Calculated properties

crystal & case & functional & remark & result \\
\hline
Si(001)-(2×1), bare except at the reaction site & reaction GeH3* → GeH2* + H* (decomposition of an adsorbed fragment; the group's H moves to a surface Si atom that is three or more bonds from its site) at the two atoms of one dimer (Si-GeH3 and Ge-H), 2.36 nm² simulation cell & rev-vdW-DF2//r2SCAN+rVV10 & r2SCAN+rVV10 missed its lab check on barriers; a bare dimer is flat rather than buckled in some state; a lower path may exist; a spin crossing wasn't calculated; a structure isn't fully relaxed; may be too high, as neighbouring dimers tilt alike at a saddle & activation barrier 0.82 eV; reverse barrier 0.30 eV \\
otherwise H-terminated 3C-SiC(001)-(2×1) surface & reaction SiH4(g) → SiH3* + H* (dissociative adsorption) at the two atoms of one dimer (bare Si and bare Si), 1.52 nm² simulation cell & HSE06-D3(BJ)//r2SCAN+rVV10 & r2SCAN+rVV10 missed its lab check on barriers & ΔE‡ (from the adsorbed state) 0.13 eV; E_TS relative to separated reactants -0.58 eV; reverse barrier 2.77 eV; E_a,overall (largest energy increase from any state to a later one) 0.13 eV \\
clean InSb(110) surface & reaction H2S(g) → SH* + H* (dissociative adsorption; SH goes to the In atom and H to the Sb atom) at two bonded surface atoms (bare In and bare Sb), 1.80 nm² simulation cell & RPBE//r2SCAN+rVV10 & r2SCAN+rVV10 missed its lab check on barriers & ΔE‡ (from the adsorbed state) 0.96 eV; E_TS relative to separated reactants 0.76 eV; reverse barrier 0.57 eV \\
Ge(111), with one H on each top Ge atom & etch step (*Ge)SiBr3 + HF(g) + H2O(g) → *GeH + H2O(g) + SiBr3F(g) (HF breaking the last Si-Ge back bond, with H2O as the proton's relay), 1.25 nm² cell & HSE06-D3(BJ)//r2SCAN+rVV10 with a ωB97M-V cluster correction & r2SCAN+rVV10 missed its lab check on barriers; a higher saddle may lie on the way; the saddle covers only a later part of the step & barrier height ΔE‡ above the adsorbed pre-reaction complex 1.93 eV; TS energy relative to isolated reactants 1.21 eV \\